monoclinic Sn₂PbCaS₄ [P2/m, monoclinic]
functional: HSE06
theoretical least direct gap: 0.40 eV
theoretical band gap with spin-orbit coupling: 0.00 eV

orthorhombic CrAlBa₂Te₅ [Cmc2₁, orthorhombic]
functional: HSE06
theoretical least direct gap: 1.12 eV
theoretical band gap with spin-orbit coupling: 0.57 eV

orthorhombic CoZn₃O₄ [Pmn2₁, orthorhombic]
functional: HSE06
theoretical least direct gap: 2.22 eV

tetragonal MoZrGaO₆ [P4₂nm, tetragonal]
functional: r²SCAN+U
theoretical least direct gap: 2.01 eV

triclinic C₁₈H₂₂N₂O₁₀ [P1̄, triclinic]
functional: HSE06
theoretical least direct gap: 3.24 eV
theoretical band gap with spin-orbit coupling: 3.19 eV

GeSiCl [P-3m1]
functional: HSE06
theoretical least direct gap: 1.85 eV
theoretical band gap with spin-orbit coupling: 1.73 eV

C18H12CrF6 [P-1]
functional: HSE06
theoretical least direct gap: 2.79 eV
theoretical band gap with spin-orbit coupling: 2.69 eV

rhombohedral PdCaF₆ [R3̄m, rhombohedral]
functional: HSE06
theoretical least direct gap: 4.29 eV
theoretical band gap with spin-orbit coupling: 4.14 eV

NaCmBr4 [P-1]
functional: HSE06
theoretical least direct gap: 4.92 eV
theoretical band gap with spin-orbit coupling: 4.45 eV

monoclinic Ti₂Si₂O₇ [C2/m, monoclinic]
functional: HSE06
theoretical least direct gap: 3.19 eV

cubic FeNa₆Br₂Cl₆ [Fm3̄m, cubic]
functional: HSE06
theoretical least direct gap: 3.96 eV

cubic MnZn₃Te₄ [P4̄3m, cubic]
functional: HSE06
theoretical least direct gap: 2.34 eV
theoretical band gap with spin-orbit coupling: 2.15 eV